First-principles data

According to DFT (r2SCAN), Y2ScInS6 (space group R3) has an ε(0) of 18.4.
At the HSE06 with spin–orbit coupling level, electrons in the conduction band of orthorhombic BaSi2O5 shows a S (300 K, doping 1e+18 cm⁻³) of -397 μV/K, a S (300 K, doping 1e+19 cm⁻³) of -205 μV/K and a S (300 K, doping 1e+20 cm⁻³) of -64 μV/K.